First-principles data

compound; space group; theory; highest principal refractive index n_max (633 nm)
orthorhombic Bi4Ti3O12; Aea2, No. 41; r²SCAN with the gap of HSE06, with independent particles; 2.50
MgZnTe2; I-42d; r²SCAN with the gap of HSE06, with independent particles; 2.66
LaAgOTe; P4/nmm, No. 129; r²SCAN with the gap of HSE06, with independent particles; 2.98
ZnBeTe2; I-42d; r²SCAN with the gap of HSE06, with independent particles; 2.85
MgZnAl2Sb2Te2; P21; r²SCAN with the gap of HSE06, with independent particles; 3.15
orthorhombic BaTiO3; -; r²SCAN with the gap of HSE06, with independent particles; 2.30